Sn4Ge2STe5 (P3m1) was studied in MACE-MPA-0 (machine-learned potential), where its lowest optical phonon frequency at Γ (imaginary shown as negative) equals 18.29 cm^-1. MgTa3Fe8 (R3m) was studied in BEEF-vdW, where its DOS near EF (about ±0.4 eV) equals 0.939 states/eV per atom, its spin polarization around the Fermi energy equals -9.37 % and its largest on-site spin moment equals 1.893 Bohr magnetons. Within mBEEF, ScHf3C2Se2 (P3m1) is found to have a DOS near EF (about ±0.2 eV) of 0.305 states/eV per atom. SnGe3O8 (C2/m) (-1% uniaxial strain along [100]) was studied in r2SCAN meta-GGA, where its cell parameter a equals 8.867 Å, its b equals 5.949 Å, its lattice parameter c equals 4.537 Å, its crystallographic density Dx equals 6.448 g/cc, its mean nearest-neighbor separation equals 1.903 Å and its minimum first-shell coordination distance d_min of Ge equals 1.876 Å. Within rev-vdW-DF2, copper cyanide (CuCN) (R3m) is found to have a conduction-band effective mass of 0.57 m0. Within HSE06 hybrid DFT, CaLaFe4Ge4 (P4/mmm) is found to have a heat of formation of -0.4 eV atom⁻¹. Within DFT-LDA, TaN (P-62m) (+1% uniaxial strain along [1-100]) (remark: doubtful: the average over energy may be far from the value at the Fermi level itself, and can even change the other way) is found to have a DOS near EF (about ±0.2 eV) of 0.105 states/eV per atom. Sn3S2Te4 (P3m1) was studied in r²SCAN+D3(BJ), where its crystallographic density Dx equals 5.888 g/cc, its mean nearest-neighbor separation equals 2.807 Å, its cell parameter a equals 3.963 Å, its lattice parameter c equals 19.30 Å and its mean distance between the Sn site and its first-shell neighbors equals 2.800 Å. Within MS-PBEl, GeSi6C (R3m) (remark: doubtful: it includes the strain energy of another functional's geometry) is found to have a heat of formation of 0.2 eV atom⁻¹. ordered Mg0.25Zn0.75S0.25Te0.75 (Amm2) ([100] axis strained uniaxially by -1%) was studied in GGA-PBEsol, where its calculated minimum direct band gap equals 0.378 eV. Within HSE06 hybrid DFT, Al4NP2Sb (P3m1) is found to have a calculated band-gap energy of 0.0 eV. Within GGA-PBEsol, Rb2VSeCl5 (I4mm) is found to have an absorption edge at α = 10 μm⁻¹ of 1.441 eV, a reflectance at 589 nm of 33.97 %, a 589 nm refractive index of 2.195, an extinction coefficient at 589 nm of 1.757, a 193 nm refractive index of 1.592 and an extinction coefficient at 193 nm of 0.364. Within GGA-PBEsol, ordered W0.75Mo0.25O3 (I4mm) is found to have a calculated band-gap energy of 0.3 eV. Within GGA-PBEsol, ZnCu2SiTe3S (Pc) is found to have a conduction-band effective mass of 0.11 m0. A sheet of chromium(III) oxide chloride (CrOCl) (ΔL/L0 = +1% along the in-plane direction orthogonal to a shortest lattice vector, other dimensions clamped) was studied in r2SCAN meta-GGA, where its mean nearest-neighbor separation equals 2.108 Å, its out-of-plane distance between the outermost atoms equals 5.060 Å, its minimum first-shell coordination distance d_min of Cl equals 2.326 Å and its longest Cl bond length in the first coordination shell equals 2.326 Å. Within r2SCAN meta-GGA, CuBi2S4 (C2/m) is found to have a crystallographic density Dx of 6.361 g/cc, a mean nearest-neighbor separation of 2.480 Å, a cell parameter a of 12.39 Å, a b of 3.981 Å, a lattice parameter c of 14.25 Å and a lattice parameter β (conventional cell) of 115.1 deg. Within rev-vdW-DF2, 4Hb-tantalum disulphide (ε_biax = +1.5% in the (0001) plane) is found to have a DOS near EF (about ±0.4 eV) of 0.547 states/eV per atom, a strain energy Es of 6.177 meV per atom and a mean biaxial stress (tension positive) of 3.426 GPa. Within HSE06 hybrid DFT, CaAgBi (P6_3mc) (pressure: 4 GPa) is found to have a calculated minimum direct band gap of 0.335 eV. Within GGA-PBEsol, Zr4Ag3Pt5Sn4 (P-43m) is found to have a heat of formation of -0.6 eV atom⁻¹. Within ωB97X, SrTa4O11 (P6322) is found to have a calculated band-gap energy of 10.2 eV. Hf6Sb2As (P-62m) was studied in r2SCAN meta-GGA, where its heat of formation equals -0.6 eV atom⁻¹. NbMoGa6 (P4/mmm) was studied in HSE06 hybrid DFT, where its lowest optical phonon frequency at Γ (imaginary shown as negative) equals 92.94 cm^-1. ScPtCo2 (P4/mmm) (spins 90° spiral) was studied in HSE06 hybrid DFT, where its largest on-site spin moment equals 1.782 Bohr magnetons. ferric antimonate (FeSbO4) (C2) was studied in HSE06 hybrid DFT, where its calculated band-gap energy equals 4.2 eV. K2PdTe2 (Cmc2_1) was studied in revTPSS, where its directionally averaged hole effective mass (harmonic mean) equals 1.471 m0. K2LaNb5O15 (P4/mbm) (-3.6% biaxial strain in the (001) plane) was studied in GGA-PBEsol (remark: without LO-TO splitting), where its highest-frequency Γ mode without LO–TO splitting equals 978 cm^-1. Mg4NiSTe4 (I-4) was studied in r2SCAN meta-GGA, where its calculated band-gap energy equals 0.0 eV. Within GGA-PBEsol, IrCo5Ni4 (P3m1) (pressure: 7.5 GPa) is found to have a relative volume change of -2.824 %. Within r2SCAN meta-GGA, MnAuZn6 (P4/mmm) (spins alternating (001) planes) is found to have a DOS near EF (about ±0.4 eV) of 0.298 states/eV per atom and a largest on-site spin moment of 3.519 Bohr magnetons. Within r2SCAN meta-GGA, FeCo3Au3 (Cm) ([100] axis strained uniaxially by -3%) is found to have a DOS near EF (about ±0.2 eV) of 0.526 states/eV per atom, a spin polarization around the Fermi energy of -49.84 %, a largest on-site spin moment of 3.147 Bohr magnetons, a strain energy Es of 2.338 meV per atom and a uniaxial stress (tension positive) of -1.680 GPa. CrAs2 (Pnnm) was studied in rSCAN (remark: not the ground state; doubtful: it includes the strain energy of another functional's geometry), where its total-energy difference E − E_C2/m equals -188.8 meV per atom. Within GAM, Sc5Al3 (I4/mcm) is found to have an atomic volume of 20 Å3/atom.